Calculated properties

ordered Mg$_{0.75}$Zn$_{0.25}$O (Cmmm, No. 65), substitutional Li on the Mg site (Li$_\text{Mg}$), 2a position (0, 0, 0), optimal growth conditions for forming this defect; r2SCAN with HSE06 band edges (remark: further charges may be stable); formation energy in the +1 charge state with the Fermi level at the valence band maximum: 1.67 eV; formation energy in the 0 charge state with the Fermi level at the valence band maximum: 1.03 eV; formation energy in the -1 charge state with the Fermi level at the valence band maximum: 2.21 eV
Al$_{3}$Dy$_{2}$Si$_{2}$ (001) (C2/m, No. 12), terminated by a half-occupied layer of Al, with Al and Dy beneath; DFT-r2SCAN; E$_{surf}$: 1.2 J m-2
ZrCu$_{2}$Te$_{3}$ (C2/m, No. 12), substitutional I on the Te site (I$_\text{Te}$), Wyckoff 4i, at 0.42 0 0.64 in direct coordinates; r2SCAN+rVV10 with HSE06 band edges; trap level E$_{t}$ − E$_{v}$ (1+/0): 0.24 eV; trap depth E$_{c}$ − E$_{t}$ (1+/0): 0.06 eV
AgAcCaTe$_{3}$ (P2$_{1}$/m, No. 11), substitutional Sr on the Ag site (Sr$_\text{Ag}$), in the growth environment that most promotes this defect; r2SCAN+rVV10 with HSE06 band edges; formation energy for E$_{F}$ in the middle of the band gap: 2.31 eV
AuAlTe2 (Ibam), Si on Al's site; r2SCAN+rVV10 with HSE06 band edges; zero-phonon energy for hole capture at a centre of charge 0: 1.18 eV; relaxation energy E$_{rel}$ (hole capture, initial charge 0): 0.25 eV; mean phonon energy E$_{ph}$ for capture of a hole by the 0 charge state: 16 meV; lower bound on the HR factor for hole capture at charge 0: 16.0; classical hole capture barrier from the configuration coordinate diagram (initial charge 0): 0.84 eV; photoluminescence peak energy for radiative recombination of a valence-band hole with the defect in charge state 0: 0.92 eV
Pt$_{2}$CuF$_{12}$ (001) (P$\bar{1}$, No. 2), F-terminated, with F, F and Pt beneath; r2SCAN+rVV10 (remark: The work function lies outside the usual range, so it may be wrong); cleavage energy E$_{cl}$: 21.4 meV Å⁻²; directionally averaged tensile surface stress: 0.0 N/m
Bi$_{3}$SbS$_{6}$ (10$\bar{2}$) (P2$_{1}$/m, No. 11), S-terminated, with SbS beneath; r2SCAN+rVV10; E$_{surf}$: 0.3 J m-2
CdCu$_{2}$SiSeS$_{3}$ (Cm, No. 8), S vacancy (V$_\text{S}$), Wyckoff site 2a, x = 0.89, y = 0, z = 0.74; r2SCAN with HSE06 band edges; unpaired electron number in the q = +2 state: 0.00; unpaired electron number in the q = 0 state: 0.00; unpaired electron number in the q = -1 state: 1
2-MnP$_{4}$, P vacancy (V$_\text{P}$), Wyckoff 2i, at 0.3 0.65 0.42 in direct coordinates; r2SCAN with HSE06 band edges (remark: further charges may be stable); trap level E$_{t}$ − E$_{v}$ (0/2−): 1.00 eV; trap depth E$_{c}$ − E$_{t}$ (0/2−): 0.53 eV; trap level E$_{t}$ − E$_{v}$ (2−/3−): 1.43 eV; trap depth E$_{c}$ − E$_{t}$ (2−/3−): 0.10 eV
orthorhombic InLaO$_{3}$ (Pnma, No. 62), In vacancy (V$_\text{In}$), in the growth environment that most promotes this defect; r2SCAN with HSE06 band edges; formation energy for E$_{F}$ in the middle of the band gap: 2.23 eV
Fe$_{3}$YBa$_{2}$O$_{8}$ (101) (P4/mmm, No. 123), terminated by a half-occupied layer of O, with O and BaFe beneath, from the bulk band edges; DFT-HSE06; VBM depth below vacuum: 4.5 eV
InP0.967N0.033 (P63mc), random alloy; DFT-HSE06; calculated E$_{g}$: 1.2 eV
Zn3TeSe2 (Cc), (010) surface, ending in ZnTeSe over Zn; r2SCAN+rVV10; out-of-plane displacement of outer tellurium atoms (positive away from the slab centre): 0.27 angstrom; out-of-plane displacement of outer selenium atoms (positive away from the slab centre): 0.12 angstrom; out-of-plane displacement of outer zinc atoms (positive away from the slab centre): -0.54 angstrom
ordered InAs$_{0.75}$P$_{0.25}$ (010) (Pmm2, No. 25), InAs-terminated, with InAs and InAs beneath, from the bulk band edges; DFT-HSE06; CBM depth below vacuum: 4.6 eV
SrB$_{2}$O$_{4}$ (102) (Pbcn, No. 60), terminated by a half-occupied layer of O, with a half-occupied layer of B$_{2}$O$_{2}$, a half-occupied layer of SrO$_{2}$, a half-occupied layer of B$_{2}$O$_{2}$, a half-occupied layer of O and Sr beneath; DFT-r2SCAN; E$_{SS}$ − E$_{V}$ (filled surface states): 1.33 eV; onset of empty surface states below the bulk CB edge: 0.51 eV; directionally averaged tensile surface stress: 0.1 N/m
Sr$_{3}$B$_{6}$O$_{11}$F$_{2}$ (P2$_{1}$, No. 4), interstitial H (H$_\text{i}$); r2SCAN with HSE06 band edges; trap level E$_{t}$ − E$_{v}$ (1+/1−): 3.77 eV; trap depth E$_{c}$ − E$_{t}$ (1+/1−): 3.47 eV
PtNi (101) (I4$_{1}$/amd, No. 141), Ni-terminated, with Pt beneath; DFT-r2SCAN; E$_{surf}$: 2.0 J m-2
Y$_{5}$Si$_{0.75}$Sn$_{2.25}$ (P6$_{3}$/mcm, No. 193), substitutionally disordered alloy; DFT-r2SCAN; mixing enthalpy ΔH$_{mix}$: 12.4 meV/atom; enthalpic interaction parameter: 0.176 eV per shared site; total spin moment per atom: 0.05 Bohr magnetons per atom; theoretical density: 5.50 g/cc; (V − V$_{Vegard}$)/V$_{Vegard}$: 0.1 %
CrCaSrF$_{7}$ (010) (Pnma, No. 62), F-terminated, with F and SrCaCrF$_{3}$ beneath, from the bulk band edges; DFT-HSE06; VBM depth below vacuum: 8.5 eV
Ca2NiWO6 (P21/c), (001) surface, ending in half a plane of Ca2O2 over 2 O; r2SCAN+U; site-projected magnetic moment of the outermost Ni atoms: 1.64 μ_B
V$_{2}$NbO$_{7}$ (111) (Pa$\bar{3}$, No. 205), terminated by 3 O, with 3 O and 3 V beneath; DFT-r2SCAN; work function: 6.1 eV
HgBeTe2 (I-42d), Te on Hg's site; r2SCAN+rVV10 with HSE06 band edges; zero-phonon energy for hole capture at a centre of charge -1: 1.33 eV; relaxation energy E$_{rel}$ (hole capture, initial charge -1): 0.58 eV; mean phonon energy E$_{ph}$ for capture of a hole by the -1 charge state: 12 meV; lower bound on the HR factor for hole capture at charge -1: 46.5; classical hole capture barrier from the configuration coordinate diagram (initial charge -1): 0.25 eV; photoluminescence peak energy for radiative recombination of a valence-band hole with the defect in charge state -1: 0.76 eV
rutile GeO2 (P42/mnm), N on O's site next to N on O's site; DFT-r2SCAN; association energy ((N$_\text{O}$-N$_\text{O}$) (q = +2) from N$_\text{O}$ (q = 0) + N$_\text{O}$ (q = +2), energy cost of separating the pair): 2.18 eV; association energy ((N$_\text{O}$-N$_\text{O}$) (q = 0) from N$_\text{O}$ (q = 0) + N$_\text{O}$ (q = 0), energy cost of separating the pair): -0.01 eV; association energy ((N$_\text{O}$-N$_\text{O}$) (q = -1) from N$_\text{O}$ (q = -1) + N$_\text{O}$ (q = 0), energy cost of separating the pair): 0.12 eV; association energy ((N$_\text{O}$-N$_\text{O}$) (q = -2) from N$_\text{O}$ (q = -1) + N$_\text{O}$ (q = -1), energy cost of separating the pair): -0.22 eV
WLu$_{2}$O$_{6}$ (013) (P2/c, No. 13), terminated by a half-occupied layer of O, with O beneath; DFT-r2SCAN; E$_{SS}$ − E$_{V}$ (filled surface states): 0.55 eV; directionally averaged tensile surface stress: 2.4 N/m
tetragonal YC2 (I4/mmm), dilute Si solute; DFT-r2SCAN (remark: it replaces C); dissolution energy at saturation: 2.69 eV; volume change ΔV: 9.5 Å³ per solute atom; strongest impurity–vacancy binding energy (vacancy on a neighbouring site): 2.08 eV
AlOCl (Pca21); DFT-HSE06; calculated monolayer band gap: 5.89 eV
AlCo$_{2}$Ho$_{6}$ (011) (Immm, No. 71), terminated by a half-occupied layer of Al, with Ho beneath; DFT-r2SCAN; directionally averaged tensile surface stress: 1.0 N/m
Al$_{8}$Cu$_{4}$Ca (101) (I4/mmm, No. 139), terminated by a half-occupied layer of Al, with Al and Cu$_{2}$Al$_{2}$ beneath; DFT-r2SCAN; work function: 4.3 eV
Ti$_{0.925}$Ce$_{0.075}$O$_{2}$ (Pbca, No. 61), substitutionally disordered alloy; DFT-HSE06; calculated E$_{g}$: 3.9 eV
TaSnS$_{2}$ (10$\bar{1}$0) (P6$_{3}$/mmc, No. 194), Ta-terminated, with Sn$_{2}$S$_{4}$ beneath; DFT-r2SCAN; directionally averaged tensile surface stress: -0.1 N/m
Bi$_{6}$TeO$_{12}$ (14$\bar{5}$0) (R$\bar{3}$, No. 148), terminated by 2 Bi (out of Bi$_{6}$TeO$_{4}$), with 2 O, 2 O, Bi$_{4}$TeO$_{4}$ (out of Bi$_{6}$TeO$_{4}$) and 2 O beneath, from the bulk band edges; DFT-HSE06; CBM depth below vacuum: 2.0 eV
ordered BeSn$_{0.5}$Si$_{0.5}$P$_{2}$ (101) (I$\bar{4}$, No. 82), Be-terminated, with P and Sn beneath and, on the other side, P-terminated, with Be and P beneath; DFT-r2SCAN; avg. surface energy γ$_{s}$: 1.31 J m-2; azimuthally averaged mean surface stress (tensile > 0): 1.1 N/m